cubic Ni2AgSn [Fm-3m] by LDA (remark: doubtful: it includes the strain energy of another functional's geometry) -> formation enthalpy -0.05 eV/atom
hexagonal Mg2ZnO3 [P63/mmc] by r2SCAN -> D_calc 4.042 g/cc, avg. NN distance r_NN 2.007 Å, lattice constant a 3.476 Å, c lattice constant 12.72 Å
tetragonal YInN2 [P4/mmm] by PBEsol (remark: doubtful) -> N(E) within ~0.2 eV of E_F 0.039 states/eV per atom
trigonal Al3P2Sb [P3m1] by r2SCAN -> compression modulus 75 GPa